crystal, space group, theory, reciprocal of the direction-averaged inverse hole effective mass [m_0]
rock-salt NaCl, Fm-3m, DFT (PBE), 1.291